DFT results

We ran HSEsol on Cr₂PdB₂ [Immm] (remark: not the ground state; doubtful) and found that its DOS near EF (about ±0.2 eV) is 0.350 states/eV per atom.
When NbRuIrCu [Pmmm] is calculated with revTPSS, the atomic volume is 14.1 Å³/atom.